Compound	Space group	System	Theory	Remark	Result
KLuO2	P63/mmc	+4.5% shear strain between [1-100] and [11-20]	HSE06 hybrid DFT	-	min. optical phonon freq. at Γ (imag. as negative) 39.37 cm-1
SrIrGe3	No. 42	-	PET-OMAD-S (machine-learned potential)	-	volume per atom 19.9 A^3/atom
m-gallium monotelluride	-	-	HSE06+D3(BJ)	-	min. optical phonon freq. at Γ (imag. as negative) 41.64 cm-1
ordered In0.75Al0.25Sb	No. 6	-	DFT (PBEsol)	without LO-TO splitting	highest-frequency Γ mode without LO–TO splitting 295 cm-1
GeV2C2Sn	No. 156	-	HSE06 hybrid DFT	-	net magnetic moment μ 0.65 μB/atom
RbSr2Ca3	No. 123	-	PET-MAD-S 1.6 (machine-learned potential)	-	min. optical phonon freq. at Γ (imag. as negative) 30.62 cm-1
GaAlBP3	Imm2	on the lattice of GaAlBAs3	HSE06 hybrid DFT	-	average distance from each atom to its closest neighbor 2.300 Å; average nearest-neighbor distance at the 4-coordinate P site 2.340 Å
Al2TeS	C2/m	-	DD-r2SCANH	-	computed energy band gap 2.17 eV
Au3SF2	No. 71	-	SevenNet-0 (machine-learned potential)	-	volume per atom 17.8 A^3/atom
Zr8HfTiGa2	No. 139	-	optPBE-vdW	doubtful: it includes the strain energy of another functional's geometry	mixing enthalpy with respect to P4/mmm Zr4TiGa and P4/mmm Zr4HfGa 1.694 meV/atom
CoGaF6	No. 148	-	SCAN+rVV10	doubtful: it includes the strain energy of another functional's geometry	formation energy per atom -2.48 eV atom⁻¹
GaAl2As3	Imm2	at 2 GPa	DFT (PBEsol)	without LO-TO splitting	highest-frequency Γ mode without LO–TO splitting 368 cm-1